At the GFN1-xTB (tight binding) level, InGa₃O₆ (Cm) (+2% biaxial strain in the (010) plane) shows an energy relative to the unstrained cell of 6.473 meV/atom and a mean in-plane stress, positive in tension of 4.244 GPa.
According to DFT (LDA), phosphorus triiodide (R3̄) (-1.5% uniaxial strain along [1-100]) (remark: doubtful: this method may have relaxed the cell to another structure than the given one) has an energy relative to the unstrained cell of 0.999 meV/atom and a uniaxial stress, positive in tension of -0.647 GPa.
According to MACE-MPA-0 (machine-learned potential), YLuO₃ (P6₃/mmc) (-3.6% uniaxial strain along [0001], other dimensions held) has an energy relative to the unstrained cell of 13.44 meV/atom and a uniaxial stress, positive in tension of -8.346 GPa.
According to SevenNet-l3i5+D3(BJ) (machine-learned potential), In₆GaAlN₈ (Pm) (-0.5% biaxial strain in the (001) plane) has an energy relative to the unstrained cell of 0.609 meV/atom and a mean in-plane stress, positive in tension of -1.351 GPa.
At the CHGNet 0.3.0 (machine-learned potential) level, Mn₂AuZn (P4/mmm) (-1.5% uniaxial strain along [001]) shows an energy relative to the unstrained cell of 0.586 meV/atom and a uniaxial stress, positive in tension of -0.807 GPa.
According to PET-OMat-S+D3(BJ) (machine-learned potential), NaFeN (P6₃mc) (+1% biaxial strain in the (10-10) plane, other dimensions held) has an energy relative to the unstrained cell of 1.787 meV/atom and a mean in-plane stress, positive in tension of 2.005 GPa.
At the MACE-MPA-0 (machine-learned potential) level, WMo7 (P2/m) (-0.8% biaxial strain in the (100) plane) shows an energy relative to the unstrained cell of 2.654 meV/atom and a mean in-plane stress, positive in tension of -3.447 GPa.
At the PET-OMat-S (machine-learned potential) level, sinoite (disilicon dinitride oxide) (-2% biaxial strain in the (001) plane) shows an energy relative to the unstrained cell of 9.407 meV/atom and a mean in-plane stress, positive in tension of -5.791 GPa.
According to PET-MAD-S 1.6 (machine-learned potential), a sheet of MoSe2 (+1% uniaxial strain along a shortest lattice vector) has an energy relative to the unstrained cell of 0.928 meV/atom and a uniaxial stress, positive in tension of 0.944 N/m.
At the DFT-PBEsol level, In₂BAlN₄ (I4̄) (+2% biaxial strain in the (001) plane, other dimensions held) shows an energy relative to the unstrained cell of 11.24 meV/atom and a mean in-plane stress, positive in tension of 8.031 GPa.
At the optB88-vdW level, Hf₂ZrSe₅Te (Cm) (+3% biaxial strain in the (100) plane, other dimensions held) shows an energy relative to the unstrained cell of 13.21 meV/atom and a mean in-plane stress, positive in tension of 2.518 GPa.
According to EAM (force field), AuCu₂ (P3̄m1) (-1% uniaxial strain along [0001]) has an energy relative to the unstrained cell of 0.915 meV/atom and a uniaxial stress, positive in tension of -2.226 GPa.